First-principles data

DFT-r2SCAN gives the (11-20) face of C₂Hf₃NbSi₂ (space group P3m1) (4.8-Å-thick slab) a computed band gap of 0.00 eV.
MACE-MPA-0 (machine-learned potential) predicts that Ge_Si (next to 3 Hf and 6 Pt) in Hf₃Pt₄Si₄ (space group C2/m) (1-in-12 replacement) has a substitution energy of 0.68 eV.
DFT-HSE06 gives the (10-10) face of Al₃RhSn₂Y₃ (space group P-62m) (12.4-Å-thick slab) (remark: doubtful: it includes the strain energy of another functional's geometry) a surface energy of 1.09 J/m2.
r²SCAN+rVV10 gives Ni_Zn in N₆Zn (space group P1) (1-in-4 replacement) a net spin moment of the cell of 2 μB and a largest spin moment on one atom of 1.563 μB.
rVV10 gives ordered HfS₀.₂Se₁.₆Te₀.₂ (space group Cm) a volume of 26.2 Å³/atom.
SevenNet-l3i5 (machine-learned potential) predicts that Ce_Nb in beta-CNb₂ (1-in-18 replacement) has a substitution energy of 0.88 eV.
DFT-HSE06 predicts that the (10-10) surface of Mg6Rh2Pd (space group P-3m1) (7.8 Å film) (remark: doubtful: it includes the strain energy of another functional's geometry) has a surface energy of 1.35 J/m2.
DFT-PBEsol predicts that Al_Zn in AgMg₅Zn₂ (space group Fmmm) (1-in-8 replacement) (remark: doubtful) has a substitution energy of 0.49 eV.
LAK predicts that Ca_Hf (14-fold site) in AlHf₃N (space group Cmcm) (doped with 5.56% calcium) has a density of states within about 0.4 eV of the Fermi level of 0.445 states/eV per atom.
DFT-r2SCAN gives Va_Mo[0] in MoSe₄Sn (space group Cm) (36-atom supercell) a density of states within about 0.4 eV of the Fermi level of 0.325 states/eV per atom.
DFT-PBEsol gives Cd3ZnS2Te2 (space group Pm) a computed widest gap near the Fermi level of 0.488 eV and a computed gap between filled and empty levels of 0.488 eV.
DFT-HSE06 gives Va_O[0] (site 2 of 4) in FeLiO₄Si (space group Pc) (28-atom supercell) a computed gap between filled and empty levels of 2.015 eV, a net spin moment of the cell of 20 μB and a largest spin moment on one atom of 4.011 μB.